First-principles data

compound & system & method & remark & ΔZPE of adsorption before reaction [eV] \\
\hline
Cl-terminated Si(111) with one Cl per top-layer Si atom & etch step (*Si)2SiCl2 + F(g) → (*Si)SiCl2F + *Si• (F• breaking the Si-Si back bond; once the site has reacted with 1 Cl2), periodic surface cell, 1.15 nm² in area & r2SCAN+rVV10 & an adsorbed atom starts beneath the surface; includes the strain of a crowded layer & 0.02 \\